Calculated properties

unpassivated clean GaN(10-10) surface, reaction NH3(g) → NH2* + H* (dissociative adsorption; NH2 goes to the Ga atom and H to the N atom) at two top atoms that surface each other across a trough (bare Ga and bare N), 1.32 nm² surface cell | r2SCAN+rVV10 | Bader charge of reacting Ga (TS) 1.68 e | Bader charge of reacting H (TS) 0.51 e